Simulation summary

Formula & Symmetry & Case & Method & Remark & Result \\
\hline
Co₃Al₂Se₆ & #146 & 120° spin structure & DFT (PBEsol) & - & net moment 0.0 μB/atom \\
YW₄Cu₃O₁₂ & #204 & - & DFT (PBEsol) & - & lowest optical phonon at the zone centre (negative if imaginary) 35.91 cm⁻¹ \\
Cu2ZnSnS4 & Ama2 & +1.6% uniaxial strain along [100] & PET-OMat-S (machine-learned potential) & - & energy relative to the unstrained cell 0.963 meV/atom; uniaxial stress, positive in tension 0.949 GPa \\
HfNb₃O₆ & #148 & - & r2SCAN meta-GGA & - & hole mass (harmonic mean over directions) 3.011 m_e \\
Au₂CoSn & #216 & - & optB88-vdW+SOC & doubtful: it includes the strain energy of another functional's geometry & energy relative to the P4/mmm structure -11.64 meV/atom \\
Cs₂LiRhF₆ & #164 & +1% axial strain in the [112̄0] direction & DD-r2SCANH & - & calculated smallest direct gap 7.838 eV \\
InGa4P5 & Cm & on the lattice of InGa4As5 & DFT (PBEsol) & - & mean electron mass 0.04 m_e \\
LaPdAl & #62 & same cell size and shape as GdPdAl & DFT (PBEsol) & - & mean distance to the nearest neighbour 2.607 Å; mean distance from the La site to its 11 nearest neighbours 3.144 Å \\
SmAg₂Ge₂ & #139 & - & r2SCAN meta-GGA & - & energy of formation -0.4 eV/atom \\
karrooite (MgTi₂O₅) & - & under biaxial strain of +0.8% in the (010) plane & GFN1-xTB (tight binding) & doubtful & mean electron mass 2.30 m_e \\
Ag₂MgZrSeS₃ & #6 & - & r2SCAN meta-GGA & - & bulk modulus 45 GPa \\
TaNb₂MoS₈ & #25 & - & HSE06+D3(BJ) & - & density of states within about 0.4 eV of the Fermi level 0.371 states/eV per atom \\
VSe & #194 & +1.6% axial strain in the [11̄00] direction & TM & not the ground state & density of states within about 0.2 eV of the Fermi level 0.453 states/eV per atom; mean Fermi velocity 2.983 10⁵ m/s; spin polarisation near the Fermi level 16.37 %; largest spin moment on one atom 2.430 μB \\
In₂Ga₃As₃Sb₂ & #160 & +1.5% axial strain in the [0001] direction & DFT (PBEsol) & - & volume 28 Å³/atom \\
CrAu2Ni & I-4m2 & -3.6% uniaxial strain along [110] & DFT (PBEsol) & - & density of states within about 0.4 eV of the Fermi level 0.869 states/eV per atom; largest spin moment on one atom 3.123 μB; uniaxial stress, positive in tension -9.885 GPa \\
Mg₂Mn₄Se₄TeS & #8 & - & DFT (PBEsol) & - & density 4.045 g/cm³; mean distance to the nearest neighbour 2.491 Å; lattice constant a 7.201 Å; lattice constant b 12.45 Å; lattice constant c 7.198 Å; β of the conventional cell 108.9 ° \\